Computed values

## Ru2AgCu4 (space group R3m)
PET-OMAD-S (machine-learned potential) results
volume: 12.9 Å³ per atom

## In2Ti2O7 (space group C2/m), (001) biaxial strain, ε∥ = +2%, ε⊥ = 0
PBEsol results
remark: doubtful: two programs disagree under PBEsol
energy relative to the unstrained cell: 9.848 meV/atom

## SrAg2GeS3Se (space group P2_1)
PET-MAD-S 1.6 (machine-learned potential) results
shear modulus (Hill average): 16.31 GPa
Young's modulus (Hill average): 43.21 GPa
highest zone-centre vibration of the computed cell: 376.0 cm⁻¹
energy relative to the P1 order: -0.840 meV/atom
Poisson's ratio (Hill average): 0.325
longitudinal speed of sound in a polycrystal: 3.589 km/s

## Sr2HfPt4Ga3 (space group P-4m2)
mBEEF results
calculated band gap: 0.00 eV

## BaCa5O6 (space group C2/m)
PBEsol results
remark: doubtful
mean electron mass: 0.54 electron masses

## Mo16AgAu (space group C2/m), -1.6% uniaxial strain along [100]
r2SCAN results
density of states within about 0.4 eV of the Fermi level: 0.816 states/eV per atom
energy relative to the unstrained cell: 2.059 meV/atom
uniaxial stress, positive in tension: -2.464 GPa

## BaIn3 (space group Pm-3m)
r2SCAN results
lowest optical phonon at the zone centre (negative if imaginary): 24.64 cm⁻¹

## Ti3MoAl2 (space group P-3m1), -0.75% uniaxial strain along [0001]
r2SCAN results
energy relative to the unstrained cell: 0.871 meV/atom
uniaxial stress, positive in tension: -1.945 GPa